Calculated properties

formula	symmetry	system	functional	remark	result
an O vacancy in amorphous In-Ga-Zn oxide (In:Ga:Zn = 4:2:3)	-	168-atom sample no. 3	HSE06 (relaxed in HSE06)	a learned potential made the glass; not checked against measurements; corrected for the glass's own relaxation	long-range migration barrier from the deepest site (charge +2) 1.63 eV
CO2 on W(110) bearing a (2×1) half layer of O at threefold sites	-	associative (non-dissociative) adsorption at 0.88 nm⁻²	r2SCAN+rVV10	not checked against measurements; a lower site may have been missed	adsorption energy (negative if bound) -0.70 eV
VC	Fm-3m	neutral C vacancy, removed C referred to the pure element	PBEsol on rescaled r2SCAN geometries	not checked against measurements; run without spin, though r2SCAN would give the crystal moments	defect formation energy -0.58 eV
amorphous In-Ga-Zn-O (In:Ga:Zn = 1:1:2)	-	In atom (neighbours O at 2.13, 2.17, 2.18, 2.19, 2.25 and 2.26 Å; nearest metal In at 2.99 Å; 2.72 Å from the defect) at interstitial H (charge +1; as a hydroxyl; nearest metals Zn at 2.5 Å, Zn at 2.6 Å, In at 2.7 Å, In at 2.8 Å and Ga at 2.9 Å)	DFT-r2SCAN	not checked against measurements; a learned potential made the glass; includes a lasting rearrangement of the glass; without the cell's charged background, about 0.2 eV higher per unit of positive charge; with the core hole its sign may differ	initial-state In 1s binding-energy shift (relative to its element's mean in the defect-free film) 0.18 eV; initial-state In 1s binding-energy shift (relative to the same atom without the defect) 0.26 eV
WBr4 + CH3Br abstraction channel of the gas-phase WBr5 + CH3 reaction	-	-	CCSD(T)//ωB97X-D3(BJ)	the same calculation in ωB97M-V missed its lab check on transition metals' reaction enthalpies; strong spin-orbit coupling is left out	reaction enthalpy at 298 K -103.8 kJ/mol
O vacancy near the SiO2/Si(001) interface (model 2)	-	2-coordinated site (all Si) in amorphous SiO2, 5.2 Å away from interface 1	DFT-HSE06	one site in one model; a metastable level; this method missed its lab check; includes rebonding	mass-weighted displacement ΔQ between the charge states (+2/+1) 12.5 amu^½ Å
the aqueous cleavage of the Si-N bond of Si(NHSiH3)2(OH)-NHSiH3 (a cluster model of silicon nitride) by HF with H3PO4	-	3 further explicit waters, etchant at 1 mol/L, its parts already together, associative path	ωB97M-V/SMD//B3LYP-D4	this method missed its lab check	Gibbs energy of the third intermediate relative to the separated reactants (adduct, 25 °C) -34.3 kJ/mol; Gibbs energy of the fourth intermediate relative to the separated reactants (adduct, 25 °C) -20.8 kJ/mol; Gibbs energy of the fourth transition state relative to the separated reactants (Si-O breaks, 25 °C) 24.2 kJ/mol; Gibbs energy of the fifth intermediate relative to the separated reactants (adduct, 25 °C) -8.8 kJ/mol; Gibbs energy of the sixth intermediate relative to the separated reactants (adduct, 25 °C) -12.1 kJ/mol; Gibbs energy of the fifth transition state relative to the separated reactants (Si-N breaks, 25 °C) 3.7 kJ/mol
unsupported ultrathin film of rutile-phase SnO2 (P42/mnm) consisting of 6 cation planes parallel to (100)	-	clean film held at +2% biaxial lattice strain	r2SCAN+rVV10	not checked against measurements	effective coordination number in cation layer 1 (counted from the surface, mean of both faces) 4.8; effective coordination number in cation layer 2 (counted from the surface, mean of both faces) 6.0; effective coordination number in cation layer 3 (counted from the surface, mean of both faces) 6.0
GaMe3 adsorbed on TiN(111), with a full layer of O in the places of the next N, and H on one O in three	-	associative (non-dissociative) adsorption at 1.08 nm⁻²	r2SCAN+rVV10	an idealized termination	net Bader charge on the adsorbate 0.01 e; work function change on adsorption 0.65 eV
nitrogen-doped TiO2 anatase with interstitial hydrogen (1 N in place of O and 1 H_int in 16 formula units)	-	lowest arrangement found, stress-free, space group Pm, the ideal anatase cell's axes a ≤ b, single domain at 0 K and fixed strain	r2SCAN+rVV10 with PBEsol's Born charges and ε∞	this method missed its lab check	mean static permittivity 47.3; static permittivity along a 55.0; static permittivity along b 59.0; static permittivity along c 27.8
orthorhombic NbIr intermetallic	#51	r2SCAN-optimized geometry with lattice parameters b < c < a	r2SCAN + Boltzmann transport with a constant relaxation time	this method missed its lab check on Hall coefficients for a constant mean free path	ordinary weak-field Hall coefficient at 295 K (negative if electron-like) (field along a) 1.28 ×10⁻¹⁰ m³/C; ordinary weak-field Hall coefficient at 295 K (negative if electron-like) (field along b) 1.73 ×10⁻¹⁰ m³/C; ordinary weak-field Hall coefficient at 295 K (negative if electron-like) (field along c) 0.913 ×10⁻¹⁰ m³/C; ordinary weak-field Hall coefficient at 295 K (negative if electron-like) (averaged over directions) 1.31 ×10⁻¹⁰ m³/C
gas-phase dissociative electron attachment e⁻ + GeMe(OH) → Ge(OH)⁻ + CH3	-	-	CCSD(T)//ωB97X-D3(BJ)	not checked against measurements	thermochemical threshold energy at 0 K 2.18 eV
second intermediate in the aqueous cleavage of the Si-O bond of Si(OSiH3)2(CH3)-OSiH3 (a cluster model of a low-k organosilicate) by water	-	3 further explicit waters, in pure water, associative path; at this point: adduct	ωB97M-V/SMD//B3LYP-D4	-	Si-O Wiberg bond order (bond to the leaving group) 0.53; intrinsic atomic orbital charge on the central Si 1.78 e; intrinsic atomic orbital charge on the leaving O -1.01 e
Pca2_1 ZrO2 (111) slab in vacuum (5 cation layers)	-	slab at -3% equibiaxial strain, polar axis along [001], coverage of 1 OH⁻ (positive face) and 1 H⁺ (negative face) per 43 Å²	r2SCAN+rVV10	not checked against measurements	mean cation Bader charge in cation layer 1 (counted from the polarization's positive face) 2.65 e; mean cation Bader charge in cation layer 2 (counted from the polarization's positive face) 2.67 e; mean cation Bader charge in cation layer 3 (counted from the polarization's positive face) 2.68 e; mean cation Bader charge in cation layer 4 (counted from the polarization's positive face) 2.68 e; mean cation Bader charge in cation layer 5 (counted from the polarization's positive face) 2.65 e
oxygen interstitial in a-InGaZnO4	-	at a site where it rests at charge 0 as a peroxide ion, with O bonded to Zn at 2.05 Å, Ga at 2.07 Å, and O bonded to Ga at 1.95 Å, Zn at 2.10 Å, In at 2.28 Å	DFT-r2SCAN	a learned potential made the glass; not checked against measurements, and a related check on crystals missed; the RPA puts such levels lower in energy; one site in one model	transition level below conduction band (0/-2) 0.96 eV
(101) surface of α-cristobalite SiO2 with a single-silanol density of 4.9 nm⁻²	-	C atom (bonded to 2 H, C and In; one of 3 alike) of intact adsorbed InEt3, surface coverage 0.61 nm⁻²	HSE06 ΔSCF on r2SCAN+rVV10 geometries	its lab check passed, but had no case like this	core-level C 1s binding energy (from the vacuum level of the adsorbate-free surface, calibrated to one measured line) 288.76 eV
solution-phase oxidation by HO2⁻ of the Si–Si linkage in Si(OH)3–SiH3 (a cluster mimicking silicon, with water as solvent)	-	extra explicit H2O: 6, etchant: 1 mol/L, reaction type: multistep oxidation	ωB97M-V/C-PCM//B3LYP-D4	this method missed its lab check	Gibbs energy barrier at 25 °C (largest rise from the reactants or any minimum reached first) 42.0 kJ/mol; log10 of the Eyring rate per bond in s⁻¹ (25 °C, 1 mol/L of etchant) 5.4
CH3CHC(O)CHCCHCHCH adsorbed on Ru(0001)	-	-	optB88-vdW//rev-vdW-DF2	the same calculation in rev-vdW-DF2 missed its lab check	formation energy (against CH4(g), H2O(g) and H2(g)) 6.10 eV
Cu-terminated θ-CuAl2(100) with a flat, clean surface	-	minimal surface repeat unit	DFT-r2SCAN	-	relaxation of the top interlayer spacing (negative if it contracts) -27.1 %
gas-phase dissociative electron attachment e⁻ + SiI(OMe)2 → Si(OMe)2 + I⁻	-	-	ωB97M-V//ωB97X-D3(BJ)	not checked against measurements	thermochemical threshold energy at 0 K -1.82 eV
3-hexyne adsorbed on bare RuO2(110)	-	associative (non-dissociative) adsorption at 0.85 nm⁻²	r2SCAN+rVV10	this method missed its lab check; the slab's magnetism is unchecked; the slab's magnetism is probably much exaggerated	adsorption energy (negative if bound) -2.83 eV
an isolated pair of neutral Sc and Ga atoms	-	lowest electronic state found, head-on collision, by centre-of-mass energy	scalar-relativistic r2SCAN	not checked against measurements	distance of closest approach (at 1 eV) 1.948 Å; distance of closest approach (at 3 eV) 1.793 Å; distance of closest approach (at 10 eV) 1.532 Å; distance of closest approach (at 30 eV) 1.271 Å; distance of closest approach (at 100 eV) 0.990 Å; distance of closest approach (at 300 eV) 0.738 Å
cubic zinc telluride (ZnTe)	#216	intrinsic stacking fault (ISF) on (111), at an electron carrier density n_e of 10×10^20 cm^-3	HSE06 on r2SCAN geometries	not checked against measurements	fault energy 17.9 mJ/m²
Sn at the bcc Mo Σ5 (310)[001] symmetric tilt GB	-	Γ = 1/0.78 atoms/nm²	DFT-r2SCAN	not checked against measurements	free-surface segregation energy from a substitutional site in bulk Mo (negative if bound) (solute at its most stable site on either fracture surface) -2.88 eV
cubic zirconium nitride (ZrN)	#225	hydrogen trapped by the nitrogen vacancy, H coordinated by 6 Zr	r2SCAN+rVV10 on rescaled r2SCAN geometries	not checked against measurements	binding energy of interstitial H to the vacancy (positive if they attract, without zero-point energy) 1.91 eV; binding energy of interstitial H to the vacancy (positive if they attract, with zero-point energy from r2SCAN) 2.01 eV
cubic Al	#225	substitutional Hf on the Al site at the (111) intrinsic stacking fault, referenced to the corresponding site in the bulk crystal	r2SCAN (VASP)	not checked against measurements; the reference site may not be converged	site energy (1.2 Å from the fault's middle, in hexagonal stacking) -0.189 eV; site energy (3.5 Å from the fault's middle, in cubic stacking) -0.126 eV; site energy (5.8 Å from the fault's middle, in cubic stacking) 0.031 eV; site energy (10.4 Å from the fault's middle, in cubic stacking) -0.039 eV
alpha-Al2O3	#167	indium atom occupying an aluminum lattice site, q = -2, In displaced from the lattice site, without electron-phonon scattering, isotropic average	r2SCAN + T-matrix and Boltzmann transport	this method missed its lab check on dopants that give free carriers; the defect's scattering is probably a little low; may not be converged in the phonon mesh	threshold defect concentration (lowering the lattice thermal conductivity at 300 K by 10%) 1.3e+19 cm⁻³; threshold defect concentration (lowering the lattice thermal conductivity at 300 K by 50%) 2.2e+20 cm⁻³
amorphous silicon oxycarbide with 9% C and no H (modelled as Si42C10O64)	-	one CO2 molecule, at one cell's bottleneck, in a ring of 9 Si and 9 O atoms, centred 2.43 Å from the nearest atom of the undisturbed glass, closest contact C to O 2.52 Å, at the transition state	r2SCAN+rVV10	the glass is a bond-switching model; for the intact gas, which may also react with the glass	Bader charge of the molecule -0.02 e; longest bond length in the molecule 1.172 Å; largest displacement of an atom of the glass 0.17 Å; strain energy of the glass 0.11 eV
rutile TiO2 with 2 Ti replaced by Al and 1 oxygen vacancy in a supercell of 8 formula units	-	single-domain (101) film held at -1% biaxial strain, 0 K, fixed cell, most favorable configuration found, space group P1, ideal rutile coordinate system	r2SCAN+rVV10 with PBEsol's Born charges and ε∞	this method missed its lab check; undoped rutile TiO2 comes out much too soft	lowest principal static permittivity 27.1; middle principal static permittivity 33.3; highest principal static permittivity 63.9
HF-induced splitting of Si(OH)3-OSi(OH)F2 (SiO2 model cluster) at its Si–O bond with H3O⁺ as co-reactant under aqueous conditions	-	associative alternative to the most favorable pathway found, 1 M etchant as a preformed complex, 3 added explicit waters	r2SCAN-D4/SMD//B3LYP-D4	this method missed its lab check	Gibbs energy barrier at 25 °C (largest rise from the reactants or any minimum reached first) 56.0 kJ/mol
Bi-doped Ge (Fd-3m, 6.8×10²⁰ cm⁻³, 1.56 at.% substitutional Bi)	-	neutral dopants on a regular lattice, r2SCAN cell of the dopant-free crystal, SOC off, L valley used for the CBM	HSE06 on r2SCAN geometries	not checked against measurements	dopant scattering potential for electrons (rms matrix element times cell volume, between states 0.96 Å⁻¹ apart and 0.02 eV from the band edge) 26 eV Å³
amorphous Si52N56H16 (a model of Si-rich SiN:H at 13 at.% H concentration)	-	reaction Si-Si + H2O → Si-OH + H-Si of one molecule with one Si-Si bond, minimum from a search over such bonds	PBE0-D3(BJ) on r2SCAN+rVV10 geometries	barely checked against measurements; the glass is a bond-switching model; probably about 0.2 eV too low, to judge by coupled cluster on molecules	transition-state energy (relative to the free gas and the empty glass) 0.13 eV